DFT results

| crystal | space group | system | experiment | functional | remark | result |
|---|---|---|---|---|---|---|
| TaNbCo6 | P-6m2, No. 187 | - | - | GGA-PBE | - | near-Fermi-level density of states (DOS, window half-width ≈ 0.2 eV) 0.891 states/eV per atom |
| SnSi2CGe2 | I-4m2 | - | - | r²SCAN | - | near-Fermi-level density of states (DOS, window half-width ≈ 0.2 eV) 0.204 states/eV per atom |
| HfSiTe | - | sheet, +0.5% biaxial strain in its plane | - | BLYP | doubtful | near-Fermi-level density of states (DOS, window half-width ≈ 0.2 eV) 0.304 states/eV per atom |
| copper | - | - | shear modulus 46 GPa (298 K, annealed), Young's modulus 130 GPa (fcc), C11 176 GPa (fcc), C12 122.5 GPa (fcc) | GGA-PBEsol | - | near-Fermi-level density of states (DOS, window half-width ≈ 0.2 eV) 0.296 states/eV per atom; ⟨v_F⟩ 10.98 10⁵ m/s; arithmetic mean of the Voigt and Reuss shear moduli 58.93 GPa; polycrystalline Young's modulus (Hill) 158.1 GPa; c11 206.1 GPa; c12 146.0 GPa |
| VMoS3Se | P3m1 | - | - | PBE+D3(BJ) | - | near-Fermi-level density of states (DOS, window half-width ≈ 0.2 eV) 0.237 states/eV per atom; near-E_F spin polarization -30.48 %; largest local magnetic moment (spin contribution) 0.726 μ_B |
| Pb2FeBiO6 | P4/mmm, No. 123 | constrained to the Pb2FeNbO6 lattice | - | RPBE | - | near-Fermi-level density of states (DOS, window half-width ≈ 0.2 eV) 0.206 states/eV per atom; near-E_F spin polarization -2.78 %; largest local magnetic moment (spin contribution) 3.165 μ_B |
| HfZrNi2Si4 | Pm, No. 6 | (001) biaxial strain, ε = +1.5% | - | DFT-LDA | - | near-Fermi-level density of states (DOS, window half-width ≈ 0.2 eV) 0.303 states/eV per atom; strain energy E_s 4.749 meV/atom; average of the two in-plane principal stresses (tension taken as positive) 3.591 GPa |
| HfTi3Si3Ge | Pm | - | - | DFT-LDA | - | near-Fermi-level density of states (DOS, window half-width ≈ 0.2 eV) 0.278 states/eV per atom |